r2SCAN gives the 99Ru Mössbauer spectrum of Ru5AuGa6 [Immm] a mean isomer shift against Ru metal of -0.66 mm/s.
r2SCAN gives the 99Ru Mössbauer parameters of tetragonal Ru3HfSc2 [P4/mmm] a mean isomer shift against Ru metal of -0.11 mm/s.
r2SCAN gives the 99Ru Mössbauer parameters of tetragonal Ru5WY2B2 [P4/mbm] a mean isomer shift against Ru metal of -0.16 mm/s.
r2SCAN gives the 99Ru Mössbauer parameters of orthorhombic Ga2Ru3Ge [Cmmm] a mean isomer shift against Ru metal of -0.61 mm/s.
r2SCAN gives the 99Ru Mössbauer parameters of tetragonal RhRu4Ti5 [P4/mmm] a mean isomer shift against Ru metal of 0.03 mm/s.
r2SCAN gives the 99Ru Mössbauer parameters of tetragonal Ru5WTa2B2 [P4/mbm] a mean isomer shift against Ru metal of -0.10 mm/s.
r2SCAN gives the 99Ru Mössbauer spectrum of Ta6NbRu5 [Immm] a mean isomer shift against Ru metal of -0.01 mm/s.
r2SCAN gives the 99Ru Mössbauer spectrum of Hf3MnRu4 [P4/mmm] a mean isomer shift against Ru metal of -0.14 mm/s.